Computed values

trigonal MgZn<sub>5</sub>O<sub>6</sub> (space group P3m1), point defect V<sub>O</sub><sup>0</sup> (site 1 of 6), 36-atom cell, from the pure elements
functional: GGA-PBEsol
remark: doubtful: it includes the strain energy of another functional's geometry
ΔE<sub>f</sub>: 4.12 eV